Simulation summary

Calculations on the (010) surface of ThHfO4 (P2/c) with r2SCAN+rVV10 yield a surface energy σ of 1.36 J m⁻².